HSE06-D3(BJ)//r2SCAN+rVV10 gives the etch step *Al + *OH + HCl(g) → *Al-Cl + H2O(g) (HCl turning OH into H2O; once the site has reacted with 1 HCl) on clean α-Al$_{2}$O$_{3}$(1$\bar{1}$02) surface (in-plane cell area of 1.22 nm²) (remark: not checked against measurements; a higher saddle may lie on the way; the saddle covers only a later part of the step; the saddle covers only part of the step) an activation energy of the reverse reaction starting from the adsorbed products of 0.52 eV.
DFT-HSE06 gives the yttrium–lutetium complex (YHf–LuHf) in monoclinic HfO$_{2}$ (lowest formation energy configuration for each q) (remark: the pair may not be bound; its two charges lie on unlike sites or axes; not checked against measurements) a thermodynamic transition level ε(0/-2) relative to the valence band maximum at a hydrostatic volumetric strain of -1.5% of 1.149 eV, a thermodynamic transition level ε(0/-2) relative to the valence band maximum at a hydrostatic volumetric strain of +1.5% of 1.111 eV, a Fermi level above E$_{V}$ at which the stable charge state changes between 0 and -2, with -2% biaxial strain in the (001) plane of 1.187 eV, a Fermi level above E$_{V}$ at which the stable charge state changes between 0 and -2, with +2% biaxial strain in the (001) plane of 1.137 eV, an ε(0/-2) − E$_{VBM}$ under [100] uniaxial stress at -1% strain of 1.144 eV and an ε(0/-2) − E$_{VBM}$ under [100] uniaxial stress at +1% strain of 1.114 eV.
r2SCAN+rVV10//rev-vdW-DF2 predicts that the reaction Pt(CH3)3(Cp)* → Pt(CH2)(CH3)2(Cp)* + H* on Si-terminated PtSi(011) (axes b < a < c) precovered with 17.7 Pt per nm² (1.58 nm² cell) (remark: the same calculation in rev-vdW-DF2 missed its lab check on clean surfaces' barriers; the barrier may be far too high, as the path may not begin at the reactant's lowest pose; it binds differently on the clean surface) has a change in apparent activation energy relative to the clean surface, both measured from the gas phase of -1.62 eV.
DFT-r2SCAN predicts that SiO$_{2}$ (P4$_{1}$2$_{1}$2, No. 92) (low cristobalite, [001] uniaxial tensile loading, transverse and shear stresses relaxed) (remark: past the first instability in r2SCAN) has a strain perpendicular to both the pulling direction and [100] at 16.2% axial extension of 1.9 %, a strain perpendicular to both the pulling direction and [100] at 17.5% axial extension of 1.4 %, a strain perpendicular to both the pulling direction and [100] at 20% axial extension of 0.5 %, a strain perpendicular to both the pulling direction and [100] at 22.5% axial extension of -0.4 %, a strain perpendicular to both the pulling direction and [100] at 25% axial extension of -1.2 % and a strain perpendicular to both the pulling direction and [100] at 27.5% axial extension of -2.0 %.
r2SCAN+rVV10 on r2SCAN geometries gives interstitial Ta in a-SiCN:H with 39 at.% H (ground-state site in each structural model, averaged over models) (remark: not checked against measurements; the glass is a bond-switching model; an electronic state is unsure) a (2+/3+) triple donor level above the valence band of 0.05 eV.
HSE06 on r2SCAN geometries gives an O atom (bonded to 3 Ga; 3.02 Å from the defect) (the higher in coupling of 2 such) at an O vacancy with one H 2.0 Å away (charge -1; as H on metal; the missing O was bonded to 3 Ga; the metals nearest to the vacant site are Ga at 1.2 Å, Ga at 1.5 Å, Ga at 2.9 Å, Ga at 3.3 Å and Ga at 3.5 Å) in amorphous Ga-Zn mixed oxide with a molar Ga-to-Zn ratio of 5:1 (remark: such values missed their lab check; a learned potential made the glass; metals trap two of the electrons; includes a lasting rearrangement of the glass) a ¹⁷O NMR quadrupolar coupling parameter C_Q of 6.29 MHz.
DFT-r2SCAN predicts that AlSb (F-43m) with O replacing 3.12% of the Sb atoms (5.4×10²⁰ cm⁻³) (neutral dopants repeated periodically, r2SCAN-rVV10 lattice constants of the undoped host, site symmetry 3m, SOC neglected) (remark: not checked against measurements) has a shift of the valence band maximum on doping, referenced to the host atomic cores of -0.027 eV, a retained spectral weight at the valence band maximum (VBM) of 73 %, a projection of the VBM state onto O of 0.7 %, an E$_{v}$(minority spin) − E$_{v}$(majority spin) of -0.012 eV, a doping-induced conduction band edge shift (aligned at the host cores) of 0.015 eV and a CBM spectral weight of 79 %.
r2SCAN on r2SCAN+rVV10 geometries predicts that intact adsorbed GaEt3 on bare AlN (10$\bar{1}$0) substrate (1.08 nm⁻² coverage) (remark: at best metastable, as a reacted form is lower) has an adsorbate-induced vacuum level shift relative to the adsorbate-free surface of -0.76 eV.
DFT-r2SCAN gives an In atom (bonded to 6 O at 2.08 to 2.33 Å) in amorphous phase of In-Ga-Zn-O with 10:1:1 cation stoichiometry (quenched, defect-free, sample ID 5) (remark: such values missed their lab check, which had only other elements; a learned potential made the glass) a ¹¹⁵In C_Q of 110 MHz and an asymmetry parameter of the nuclear quadrupole interaction of 0.62.
DFT-r2SCAN predicts that cleavage through a sheet of Pt on Ir sites in the (111) plane of Ir (Fm$\bar{3}$m, No. 225) (Γ_Pt = 3.91 nm⁻² (1 per 4 primitive 2D cells), cell charge q = 0, cleaved between atomic planes spaced by 2.22 Å) (remark: not checked against measurements) has a relaxed cleavage energy (sum over both faces) of 4.67 J m-2.
r2SCAN ΔSCF predicts that an O atom (neighbours Ga at 1.82 Å (which has 4 O), Ga at 1.85 Å (4 O), Zn at 2.02 Å (5 O)) in amorphous In-Ga-Zn oxide (In:Ga:Zn = 1:4:1) (defect-free, quenched sample 6) (remark: not checked against measurements; a learned potential made the glass) has an E$_{B}$(O 1s) − ⟨E$_{B}$(O 1s, defect-free film)⟩ of -0.30 eV.
DFT-HSE06 predicts that the lithium–calcium complex (LiGa–CaGa) in β-Ga$_{2}$O$_{3}$ (charge -2, spin 1/2, on the Ga site with 4 O at a mean 1.84 Å and the Ga site with 6 O at a mean 2.00 Å, about C1 symmetry, nucleus: Li with 4 O at 1.84 to 1.95 Å, part of the defect, 1.95 Å from the atom with the most spin) has a ⁷Li isotropic hyperfine coupling constant of -1.99 MHz, an anisotropic ⁷Li hyperfine constant b (A∥ = a + 2b) of 3.36 MHz, a ⁷Li quadrupolar coupling constant C$_{Q}$ of -0.18 MHz and a net spin within the atom's Voronoi cell of 0.001 electrons.